{"formula": "O-deficient site (V_O) with 2 F added, close to the a-HfO2/a-InGa3Zn2O8 interface", "case": "d_int = 1.0 Å (in a-HfO2, from interface #1)", "xc": "r2SCAN meta-GGA", "remark": "one site in one model; one charge is only metastable; the glass itself may hold the carrier; involves a charge at which the stack's own anions bond to each other; the same calculation in HSE06 missed its lab check", "E_t − E_v (+2/0), a-InGa3Zn2O8 [eV]": 0.12}
{"formula": "N replacing O near the interface of an amorphous Al2O3 layer on amorphous InGa3Zn2O8", "case": "at a depth of 1.8 Å in amorphous Al2O3 from interface 1, with 2 Al and 1 Ga nearest neighbors", "xc": "TASK", "remark": "one site in one model; a metastable level in HSE06; the glass itself may hold the carrier; includes a wider rearrangement of the stack; the same calculation in HSE06 missed its lab check", "E_t − E_v (+2/0), a-InGa3Zn2O8 [eV]": 0.58}